Relaxed structures from a DFT study of Ga on Al's site near the interface of amorphous Al2O3 on amorphous In3GaZn2O8

They can include metastable forms and reference structures, such as a clean host or a free molecule. Learned potentials proposed many of the starting structures, and made any amorphous part.

A periodic cell (Al51Ga11In30O158Zn20), relaxed in r2SCAN:
270
Lattice="11 0 0 0 11 0 0 0 26.1985" pbc="T T T"
O 0.312 10.061 0.228
O 7.526 9.467 0.29
In 8.221 3.534 0.386
O 5.439 7.121 0.43
In 2.527 3.738 0.645
Zn 6.912 0.245 0.804
Zn 3.588 0.337 0.771
O 9.168 5.21 1.002
Ga 5.693 5.276 1.012
O 5.984 3.24 1.135
In 3.422 7.447 1.143
In 9.394 9.111 1.102
O 1.282 7.735 1.177
O 3.824 5.215 1.424
In 0.053 6.028 1.429
Zn 0.03 2.405 1.642
O 9.162 2.255 1.702
O 3.263 9.673 1.747
O 3.288 2.039 1.909
Zn 1.327 9.728 1.972
O 1.011 3.976 2.272
O 5.84 0.128 2.427
O 9.442 7.489 2.423
O 0.859 0.79 2.579
O 8.856 10.528 2.587
O 6.489 5.711 2.705
Zn 8.427 5.736 2.727
In 5.339 2.139 2.775
O 3.943 7.268 3.176
Zn 4.136 5.193 3.425
Ga 10.321 0.09 3.542
Ga 2.34 1.551 3.478
Zn 8.867 2.742 3.53
O 0.572 6.513 3.625
O 0.243 9.44 3.647
In 4.274 9.472 3.583
O 7.159 1.98 3.933
O 9.426 4.523 4.012
Ga 10.194 7.734 4.135
O 4.724 3.529 4.188
O 6.152 8.939 4.196
In 7.264 10.717 4.151
O 3.54 0.378 4.284
In 0.646 4.439 4.32
Zn 2.313 7.123 4.313
O 10.043 1.525 4.607
In 6.414 6.909 4.582
O 2.665 5.29 4.824
O 1.773 2.59 4.89
O 8.536 7.147 5.022
O 2.948 8.722 5.23
Zn 1.181 9.494 5.391
In 6.311 2.886 5.626
O 8.857 10.18 5.569
O 6.846 5.008 5.667
O 10.848 8.102 5.911
O 6.341 0.5 5.981
Zn 4.307 0.517 6.054
In 8.957 5.001 6.069
In 3.133 3.912 6.219
O 0.113 4.856 6.305
O 5.154 6.941 6.275
In 9.168 1.06 6.479
Zn 1.181 1.601 6.527
O 4.511 2.393 6.61
O 8.129 2.965 6.743
In 8.884 8.425 6.862
O 1.181 10.669 6.871
Zn 0.388 6.575 7.083
In 3.891 8.268 7.14
Zn 5.868 5.488 7.319
O 10.618 2.013 7.515
O 4.298 10.312 7.611
O 2.125 2.844 7.743
O 9.366 6.432 7.66
O 1.793 7.769 7.874
O 7.169 8.744 8.001
In 6.433 10.764 8
O 4.174 4.73 8.076
Ga 0.94 9.48 8.227
O 8.366 0.553 8.377
In 4 2.55 8.707
O 10.181 9.158 8.79
O 5.956 1.72 8.902
In 7.79 2.777 8.853
O 6.837 4.826 8.908
In 0.387 3.026 9.115
O 4.38 8.045 9.25
Zn 8.645 5.6 9.26
O 9.45 3.853 9.709
Zn 2.292 7.51 9.825
In 6.574 8.181 9.945
O 1.815 9.655 9.851
In 3.955 10.116 9.878
O 3.259 1.08 9.999
In 4.832 5.204 10.054
In 9.278 0.067 10.167
O 6.08 10.23 10.19
Ga 10.169 8.05 10.341
O 10.86 1.343 10.38
O 1.855 3.742 10.393
O 8.514 7.203 10.411
O 0.539 6.897 10.606
Zn 1.501 0.442 10.68
O 4.645 3.248 10.715
Zn 5.969 1.619 10.912
O 7.967 1.662 10.87
O 3.216 6.312 11.055
O 6.029 6.488 11.156
O 9.865 9.514 11.515
Ga 3.018 2.756 11.577
In 1.443 5.31 11.848
In 9.248 2.932 11.865
O 3.74 9.53 12.006
Zn 7.891 6.373 12.143
O 2.115 1.299 12.327
In 4.502 7.472 12.303
O 10.863 3.99 12.421
O 7.971 4.52 12.596
O 6.267 8.579 12.645
O 5.305 1.236 12.674
O 2.925 4.093 12.849
Zn 5.525 10.35 12.778
O 10.034 1.391 13.302
Ga 9.934 8.96 13.296
O 8.712 7.56 13.487
Ga 0.852 1.437 13.617
O 0.638 8.379 13.717
In 2.471 9.468 13.65
O 0.909 5.67 13.998
O 3.415 7.525 14.007
Al 10.974 4.218 14.149
Ga 5.891 2.052 14.19
O 5.684 3.897 14.234
Al 7.53 4.203 14.276
O 7.708 2.401 14.443
Zn 3.845 4.482 14.391
In 7.142 8.51 14.565
O 6.356 10.458 14.644
O 1.328 10.947 14.585
O 0.961 2.889 14.737
O 9.414 9.915 14.814
Al 0.764 7.091 14.938
O 9.462 4.478 15.038
In 9.152 1.072 15.212
O 7.29 5.69 15.346
O 3.08 9.386 15.716
O 10.218 7.248 15.844
O 5.248 1.573 15.915
O 4.057 5.771 15.916
Al 8.979 5.967 15.944
Al 3.649 7.637 15.86
O 5.63 7.675 15.925
O 1.931 6.893 16.212
Al 6.149 0.063 16.265
O 3.019 3.54 16.301
Al 9.772 8.951 16.302
Al 1.836 10.523 16.285
Al 5.779 5.848 16.389
Al 1.251 2.653 16.501
O 8.084 8.45 16.608
O 10.415 2.06 16.679
Al 2.39 5.215 16.723
O 7.832 0.383 16.774
O 2.075 1.151 16.874
O 0.291 9.706 16.936
Al 4.544 2.859 16.962
O 0.664 4.33 17.043
O 5.742 4.173 17.22
Al 9.787 3.584 17.362
O 5.501 9.848 17.354
O 8.898 5.167 17.523
Al 6.531 8.288 17.471
O 8.054 2.874 17.764
O 3.873 7.762 17.882
O 6.627 6.405 17.96
Al 7.282 4.44 18.093
O 2.575 10.258 18.191
Al 7.9 1.23 18.325
Al 4.096 9.435 18.336
O 4.199 2.022 18.457
O 2.557 5.334 18.481
Al 2.533 1.14 18.718
Al 0.844 9.607 18.674
O 1.426 2.586 18.802
Al 2.774 6.985 19.029
Al 1.104 4.385 19.076
O 6.459 0.636 19.16
O 10.189 3.497 19.162
O 1.354 7.999 19.204
O 6.826 8.575 19.224
O 9.313 0.883 19.34
O 10.154 9.088 19.274
O 0.772 0.219 19.53
Al 10.866 1.859 19.504
O 0.03 5.758 19.453
Al 7.209 6.868 19.656
O 7.538 4.664 19.849
Al 9.425 5.033 19.944
Al 10.659 7.439 19.912
Al 5.05 1.538 19.974
O 8.908 6.807 20.028
O 4.523 9.545 20.062
Al 9.443 10.354 20.241
Al 6.318 9.998 20.284
O 3.301 0.933 20.434
O 3.44 6.756 20.652
O 6.007 6.313 20.846
O 1.791 4.299 20.912
O 5.89 2.843 20.964
O 7.935 10.234 21.052
O 0.378 1.904 21.262
Al 6.223 4.589 21.262
Al 0.911 0.2 21.414
O 5.56 0.402 21.408
O 2.014 9.837 21.516
Al 3.751 10.465 21.453
O 9.825 4.64 21.633
O 0.11 7.439 21.637
Al 2.887 5.455 21.68
Ga 4.91 7.495 21.748
O 10.368 10.417 21.726
O 6.165 8.835 21.991
Al 1.305 3.085 22.09
Al 6.49 1.699 22.286
O 4.314 4.562 22.264
Al 1.652 8.171 22.395
Al 0.074 5.769 22.529
O 8.146 2.301 22.699
O 3.503 8.406 22.675
Al 7.562 9.62 22.654
O 7.18 4.842 22.815
O 1.845 6.305 22.828
O 2.682 2.382 23.015
Al 8.817 4.093 22.986
O 0.594 4.042 23.347
O 3.947 10.932 23.286
O 0.941 0.396 23.445
Al 10.441 10.034 23.431
Al 4.08 3.339 23.499
O 8.96 8.925 23.487
O 7.037 0.107 23.594
O 5.537 2.341 23.686
O 5.09 6.689 23.671
O 9.771 5.897 23.769
Al 2.584 0.817 23.867
O 0.701 8.805 23.881
Al 6.511 5.8 24.158
Al 8.477 1.473 24.262
Al 4.082 8.017 24.272
Al 5.38 10.873 24.334
Al 9.208 7.396 24.419
O 9.787 0.327 24.601
O 9.31 3.367 24.624
O 7.503 7.13 24.836
O 5.335 9.173 24.859
Al 0.038 3.842 24.98
O 3.951 3.392 25.286
Al 0.486 0.601 25.386
O 2.76 8.003 25.389
O 6.449 4.634 25.491
O 2.308 0.575 25.553
Al 5.641 2.617 25.58
Al 0.958 8.398 25.64
O 7.411 1.807 25.657
O 5.151 0.795 25.845
O 10.208 7.76 25.819
Al 6.508 8.24 25.817
O 0.453 2.33 25.881
O 0.968 4.963 25.98

A periodic cell (Al51Ga11In30O158Zn20, charge -1, net moment 1 μB), relaxed in r2SCAN:
270
Lattice="11 0 0 0 11 0 0 0 26.1985" pbc="T T T"
O 0.312 10.063 0.212
O 7.528 9.473 0.271
In 8.205 3.543 0.391
O 5.426 7.127 0.408
In 2.523 3.737 0.645
Zn 3.587 0.338 0.769
Zn 6.93 0.254 0.807
O 9.165 5.22 0.979
Ga 5.684 5.28 1.004
O 5.976 3.238 1.123
In 3.41 7.45 1.138
In 9.391 9.107 1.101
O 1.269 7.734 1.162
O 3.816 5.219 1.412
In 0.055 6.016 1.434
Zn 0.022 2.397 1.644
O 9.151 2.26 1.694
O 3.255 9.671 1.735
O 3.275 2.038 1.9
Zn 1.319 9.731 1.971
O 0.999 3.978 2.261
O 5.837 0.134 2.407
O 9.438 7.487 2.417
O 0.849 0.785 2.576
O 8.85 10.535 2.572
O 6.486 5.71 2.685
Zn 8.423 5.737 2.716
In 5.331 2.139 2.773
O 3.927 7.268 3.168
Zn 4.136 5.199 3.424
Ga 2.332 1.544 3.477
Zn 8.859 2.74 3.53
Ga 10.308 0.081 3.553
O 0.567 6.508 3.617
O 0.236 9.434 3.644
In 4.262 9.464 3.584
O 7.152 1.977 3.932
O 9.42 4.526 4
Ga 10.191 7.728 4.134
In 7.253 10.715 4.147
O 4.721 3.532 4.179
O 6.151 8.933 4.169
O 3.541 0.377 4.276
In 0.639 4.432 4.319
Zn 2.305 7.121 4.323
O 10.039 1.53 4.604
In 6.412 6.906 4.583
O 2.656 5.285 4.816
O 1.767 2.585 4.889
O 8.536 7.144 5.021
O 2.944 8.72 5.234
Zn 1.177 9.492 5.394
In 6.302 2.884 5.627
O 8.862 10.18 5.554
O 6.839 5.006 5.664
O 10.85 8.095 5.911
O 6.334 0.492 5.983
Zn 4.299 0.509 6.056
In 8.95 5.001 6.065
In 3.124 3.918 6.224
O 0.104 4.849 6.305
O 5.155 6.948 6.281
In 9.156 1.061 6.477
Zn 1.179 1.595 6.529
O 4.498 2.389 6.606
O 8.125 2.966 6.746
In 8.882 8.426 6.861
O 1.185 10.662 6.879
Zn 0.382 6.567 7.09
In 3.881 8.263 7.154
Zn 5.867 5.492 7.322
O 10.616 1.988 7.527
O 4.289 10.313 7.627
O 9.362 6.433 7.663
O 2.115 2.847 7.75
O 1.784 7.76 7.894
O 7.169 8.75 8.009
In 6.425 10.764 8.01
O 4.171 4.725 8.077
Ga 0.933 9.474 8.236
O 8.356 0.561 8.384
In 3.995 2.546 8.705
O 10.175 9.157 8.808
O 5.946 1.717 8.91
In 7.786 2.777 8.858
O 6.833 4.824 8.915
In 0.376 3.027 9.112
Zn 8.64 5.602 9.261
O 4.375 8.039 9.27
O 9.447 3.857 9.73
Zn 2.287 7.496 9.84
In 6.57 8.174 9.948
O 1.805 9.659 9.865
In 3.941 10.12 9.884
O 3.235 1.093 10.016
In 4.831 5.205 10.054
In 9.259 0.058 10.178
O 6.066 10.227 10.221
O 10.828 1.361 10.414
O 1.826 3.732 10.416
O 8.515 7.193 10.433
Ga 10.169 8.044 10.357
O 0.54 6.894 10.646
Zn 1.469 0.441 10.684
O 4.637 3.248 10.721
Zn 5.964 1.636 10.919
O 7.957 1.671 10.89
O 3.211 6.296 11.073
O 6.034 6.471 11.181
O 9.875 9.506 11.54
Ga 3.006 2.732 11.568
In 9.27 2.925 11.867
In 1.435 5.295 11.874
O 3.741 9.517 12.013
Zn 7.89 6.361 12.158
O 2.105 1.277 12.338
In 4.502 7.461 12.307
O 10.846 4.004 12.491
O 5.295 1.223 12.679
O 8.007 4.518 12.668
O 6.27 8.569 12.665
Zn 5.539 10.341 12.736
O 2.909 4.059 12.858
O 10.038 1.395 13.334
Ga 9.94 8.937 13.309
O 8.716 7.537 13.52
Ga 0.86 1.425 13.638
In 2.472 9.456 13.65
O 0.641 8.358 13.746
O 3.415 7.516 14.014
O 0.937 5.644 14.061
Ga 5.888 1.997 14.207
O 5.653 3.852 14.249
Al 10.995 4.197 14.22
Al 7.46 4.167 14.296
Zn 3.818 4.445 14.402
O 7.698 2.386 14.484
In 7.153 8.53 14.568
O 6.365 10.479 14.646
O 1.323 10.923 14.595
O 0.985 2.86 14.774
O 9.41 9.899 14.826
Al 0.774 7.08 14.971
In 9.169 1.065 15.233
O 9.544 4.415 15.236
O 7.303 5.632 15.384
O 3.099 9.381 15.72
O 5.252 1.557 15.944
O 4.06 5.761 15.913
O 10.227 7.237 15.875
Al 3.659 7.631 15.856
O 5.644 7.659 15.92
Al 8.979 5.969 15.996
O 1.946 6.903 16.242
Al 6.162 0.055 16.279
O 3.033 3.532 16.316
Al 9.777 8.941 16.314
Al 1.848 10.508 16.285
Al 5.775 5.837 16.402
Al 1.274 2.636 16.545
O 8.091 8.424 16.617
O 10.439 2.036 16.718
Al 2.401 5.213 16.726
O 7.847 0.364 16.787
O 2.11 1.131 16.873
O 0.299 9.697 16.938
Al 4.548 2.848 16.978
O 0.692 4.338 17.042
O 5.734 4.168 17.243
Al 9.795 3.62 17.271
O 5.51 9.835 17.353
Al 6.531 8.274 17.472
O 8.899 5.199 17.595
O 8.06 2.882 17.721
O 3.891 7.752 17.886
O 6.615 6.404 17.968
Al 7.283 4.432 18.101
O 2.581 10.241 18.198
Al 7.906 1.246 18.318
Al 4.103 9.426 18.333
O 4.197 2.015 18.471
O 2.568 5.33 18.485
Al 2.537 1.124 18.721
Al 0.85 9.604 18.674
O 1.438 2.585 18.764
Al 2.775 6.982 19.023
O 10.202 3.507 19.115
Al 1.096 4.387 19.055
O 6.463 0.647 19.15
O 1.355 7.997 19.203
O 6.828 8.574 19.223
O 9.31 0.892 19.337
O 10.155 9.093 19.269
O 0.037 5.769 19.443
O 0.776 0.227 19.506
Al 10.863 1.867 19.459
Al 7.208 6.87 19.66
O 7.532 4.647 19.855
Al 9.425 5.032 19.896
Al 10.655 7.442 19.906
Al 5.049 1.533 19.982
O 8.906 6.808 20.021
O 4.526 9.544 20.057
Al 9.441 10.362 20.233
Al 6.318 9.998 20.28
O 3.292 0.925 20.442
O 3.441 6.76 20.648
O 6.005 6.309 20.841
O 1.788 4.298 20.897
O 5.885 2.838 20.968
O 7.934 10.238 21.045
O 0.379 1.913 21.226
Al 6.222 4.583 21.259
Al 0.915 0.211 21.397
O 5.561 0.397 21.399
O 2.003 9.832 21.495
Al 3.744 10.45 21.453
O 9.822 4.645 21.6
O 0.101 7.447 21.63
Al 2.882 5.453 21.666
Ga 4.91 7.491 21.747
O 10.37 10.429 21.711
O 6.17 8.83 21.98
Al 1.294 3.089 22.076
Al 6.494 1.691 22.29
O 4.311 4.565 22.253
Al 1.645 8.175 22.384
Al 0.063 5.771 22.506
Al 7.558 9.628 22.648
O 8.148 2.31 22.686
O 3.502 8.419 22.664
O 7.176 4.847 22.809
O 1.837 6.306 22.809
O 2.676 2.395 23.003
Al 8.822 4.114 22.97
O 0.575 4.043 23.332
O 3.942 10.939 23.276
O 0.946 0.407 23.419
Al 10.441 10.044 23.416
Al 4.078 3.344 23.491
O 8.96 8.934 23.471
O 7.025 0.114 23.576
O 5.533 2.344 23.677
O 9.749 5.901 23.738
O 5.08 6.693 23.655
Al 2.582 0.83 23.857
O 0.701 8.815 23.867
Al 6.503 5.805 24.151
Al 8.499 1.513 24.259
Al 4.077 8.024 24.265
Al 5.375 10.881 24.328
Al 9.199 7.401 24.403
O 9.791 0.34 24.581
O 9.305 3.371 24.61
O 7.492 7.14 24.817
O 5.332 9.178 24.843
Al 0.036 3.838 24.975
O 3.946 3.394 25.275
Al 0.486 0.601 25.381
O 2.751 8.005 25.374
O 2.307 0.581 25.54
O 6.438 4.64 25.479
O 7.412 1.813 25.643
Al 5.635 2.616 25.573
Al 0.949 8.401 25.631
O 5.145 0.8 25.834
O 10.2 7.768 25.796
Al 6.502 8.248 25.809
O 0.44 2.327 25.872
O 0.966 4.961 25.965

A periodic cell (Al51Ga11In30O158Zn20), relaxed in r2SCAN:
270
Lattice="11 0 0 0 11 0 0 0 26.1985" pbc="T T T"
O 0.323 10.073 0.221
O 7.533 9.484 0.256
In 8.228 3.532 0.411
O 5.527 7.17 0.619
In 2.547 3.754 0.653
Zn 6.926 0.248 0.816
Zn 3.594 0.343 0.78
O 9.212 5.195 1.026
Ga 5.721 5.283 1.056
In 3.454 7.461 1.129
In 9.386 9.113 1.095
O 5.965 3.206 1.157
O 1.3 7.742 1.18
O 3.844 5.227 1.43
In 0.079 6.034 1.435
Zn 0.039 2.429 1.642
O 9.171 2.251 1.72
O 3.265 9.682 1.752
O 3.285 2.043 1.917
Zn 1.329 9.724 1.972
O 1.03 3.989 2.28
O 5.843 0.121 2.434
O 9.438 7.501 2.427
O 0.857 0.798 2.573
O 8.848 10.529 2.583
Zn 8.449 5.738 2.734
In 5.327 2.13 2.8
O 6.514 5.648 2.764
O 3.932 7.27 3.184
Zn 4.124 5.196 3.432
Ga 10.32 0.101 3.522
Ga 2.334 1.55 3.479
Zn 8.862 2.741 3.545
O 0.565 6.52 3.633
O 0.239 9.449 3.647
In 4.278 9.467 3.584
O 7.155 1.978 3.946
O 9.434 4.517 4.028
Ga 10.189 7.744 4.138
O 4.707 3.532 4.211
O 6.15 8.933 4.214
In 7.261 10.71 4.157
O 3.544 0.383 4.283
In 0.644 4.444 4.33
Zn 2.307 7.131 4.312
O 10.039 1.516 4.614
In 6.413 6.899 4.588
O 2.655 5.298 4.836
O 1.767 2.588 4.891
O 8.537 7.141 5.03
O 2.945 8.729 5.236
Zn 1.178 9.5 5.388
In 6.311 2.887 5.638
O 8.842 10.171 5.58
O 6.847 5.005 5.692
O 10.845 8.108 5.916
O 6.336 0.497 5.988
Zn 4.304 0.513 6.056
In 8.956 5.003 6.078
In 3.142 3.903 6.206
O 0.109 4.853 6.321
O 5.153 6.942 6.285
In 9.162 1.052 6.483
Zn 1.177 1.599 6.526
O 4.512 2.386 6.62
O 8.132 2.96 6.752
In 8.876 8.421 6.865
O 1.186 10.669 6.873
Zn 0.387 6.577 7.082
In 3.885 8.268 7.141
Zn 5.862 5.489 7.331
O 10.617 1.991 7.526
O 4.291 10.313 7.619
O 2.121 2.848 7.739
O 9.363 6.437 7.67
O 1.788 7.769 7.88
O 7.162 8.745 8.007
In 6.426 10.765 8.005
O 4.17 4.729 8.085
Ga 0.934 9.48 8.225
O 8.358 0.553 8.384
In 3.994 2.556 8.709
O 10.177 9.164 8.797
O 5.947 1.72 8.911
In 7.782 2.777 8.857
O 6.831 4.827 8.923
In 0.382 3.034 9.104
Zn 8.638 5.604 9.265
O 4.368 8.048 9.257
O 9.446 3.857 9.708
Zn 2.289 7.511 9.826
In 6.564 8.184 9.944
O 1.808 9.663 9.851
In 3.946 10.124 9.877
O 3.247 1.092 10.006
In 4.83 5.206 10.062
In 9.273 0.074 10.17
O 6.068 10.231 10.199
Ga 10.163 8.055 10.344
O 10.847 1.359 10.392
O 1.842 3.745 10.393
O 8.508 7.207 10.419
O 0.536 6.908 10.619
Zn 1.485 0.447 10.671
O 4.637 3.251 10.724
Zn 5.961 1.627 10.917
O 7.957 1.668 10.873
O 3.209 6.312 11.063
O 6.02 6.497 11.164
O 9.857 9.519 11.52
Ga 3.004 2.751 11.569
In 1.435 5.313 11.849
In 9.243 2.945 11.851
O 3.729 9.54 12.008
Zn 7.881 6.378 12.146
O 2.1 1.297 12.326
In 4.489 7.484 12.302
O 10.845 4.015 12.426
O 7.956 4.523 12.592
O 5.299 1.24 12.681
O 6.252 8.586 12.659
O 2.902 4.083 12.85
Zn 5.515 10.357 12.782
O 10.01 1.398 13.294
Ga 9.917 8.966 13.298
O 8.698 7.565 13.496
Ga 0.828 1.442 13.602
In 2.452 9.478 13.644
O 0.621 8.384 13.726
O 0.913 5.668 14.026
O 3.397 7.54 14.006
Ga 5.882 2.059 14.195
O 5.675 3.905 14.236
Al 10.955 4.229 14.154
Al 7.523 4.215 14.276
Zn 3.841 4.493 14.37
O 7.694 2.414 14.46
In 7.127 8.517 14.573
O 1.304 10.955 14.578
O 0.926 2.885 14.733
O 6.338 10.462 14.662
O 9.395 9.924 14.816
Al 0.746 7.1 14.947
O 9.437 4.497 15.027
In 9.135 1.079 15.209
O 7.271 5.711 15.341
O 3.058 9.399 15.72
O 5.235 1.582 15.92
O 4.038 5.78 15.899
Al 8.961 5.98 15.942
O 10.201 7.263 15.855
Al 3.633 7.65 15.852
O 5.609 7.695 15.934
O 1.913 6.905 16.226
Al 6.133 0.073 16.28
O 2.999 3.538 16.277
Al 9.753 8.967 16.308
Al 1.813 10.537 16.271
Al 5.761 5.865 16.382
Al 1.219 2.653 16.492
O 8.067 8.472 16.621
O 10.383 2.067 16.685
Al 2.361 5.205 16.684
O 7.816 0.4 16.785
O 2.055 1.158 16.875
Al 4.531 2.881 16.947
O 0.27 9.737 16.934
O 0.631 4.329 17.024
O 5.727 4.194 17.213
Al 9.769 3.595 17.376
O 5.482 9.863 17.387
O 8.878 5.178 17.522
Al 6.52 8.295 17.486
O 8.031 2.896 17.804
O 3.843 7.771 17.871
O 6.607 6.428 17.955
Al 7.257 4.466 18.104
O 2.571 10.279 18.217
Al 7.899 1.244 18.335
Al 4.071 9.431 18.343
O 4.197 2.054 18.449
O 2.528 5.316 18.439
Al 2.532 1.162 18.707
Al 0.811 9.646 18.672
O 1.413 2.595 18.803
Al 2.675 6.981 18.933
Al 1.087 4.392 19.081
O 6.452 0.64 19.166
O 10.183 3.518 19.174
O 1.298 8.025 19.152
O 6.799 8.577 19.248
O 10.125 9.121 19.275
O 9.307 0.912 19.36
Al 10.865 1.877 19.531
O 0.023 5.779 19.451
O 0.759 0.231 19.559
Al 7.198 6.844 19.669
O 7.494 4.753 19.858
Al 10.64 7.467 19.907
Al 5.058 1.588 19.967
Al 9.412 5.061 19.95
O 8.903 6.836 20.028
O 4.506 9.456 20.126
Al 6.351 10.039 20.294
Al 9.456 10.387 20.264
O 3.318 0.946 20.407
O 3.344 6.785 20.549
O 5.932 6.386 20.844
O 1.797 4.322 20.905
O 5.894 2.874 20.968
O 7.946 10.267 21.073
O 0.398 1.924 21.278
Al 6.122 4.654 21.319
Ga 4.793 7.769 21.342
O 5.541 0.422 21.393
Al 0.921 0.215 21.456
O 2.051 9.86 21.544
Al 3.762 10.546 21.474
O 9.807 4.663 21.634
O 0.114 7.462 21.627
Al 2.89 5.506 21.656
O 10.382 10.426 21.746
O 6.158 8.864 21.995
Al 1.327 3.114 22.099
O 4.324 4.6 22.212
Al 6.479 1.721 22.308
Al 1.654 8.179 22.402
Al 0.067 5.782 22.528
O 3.536 8.31 22.647
O 8.142 2.316 22.701
Al 7.553 9.631 22.669
O 7.153 4.874 22.834
O 1.835 6.314 22.818
O 2.719 2.43 23.018
Al 8.792 4.116 22.986
O 0.59 4.059 23.345
O 3.95 10.943 23.296
O 0.974 0.43 23.447
Al 10.432 10.033 23.447
Al 4.101 3.42 23.518
O 8.954 8.933 23.492
O 7.005 0.118 23.586
O 5.553 2.416 23.692
O 9.771 5.91 23.772
Al 2.611 0.871 23.889
O 0.707 8.821 23.878
O 4.968 6.459 24.065
Al 6.511 5.777 24.239
Al 8.501 1.516 24.273
Al 4.088 7.913 24.251
Al 9.202 7.402 24.43
Al 5.376 10.812 24.352
O 9.798 0.344 24.59
O 9.305 3.377 24.619
O 5.329 9.113 24.84
O 7.506 7.133 24.851
Al 0.036 3.859 24.982
O 3.969 3.404 25.304
Al 0.497 0.617 25.386
O 2.765 8.038 25.382
O 2.317 0.62 25.568
Al 5.648 2.6 25.598
O 6.55 4.621 25.581
Al 0.972 8.412 25.643
O 7.422 1.8 25.668
O 5.152 0.777 25.833
O 10.219 7.773 25.817
Al 6.502 8.226 25.838
O 0.434 2.343 25.879
O 0.984 4.967 25.98
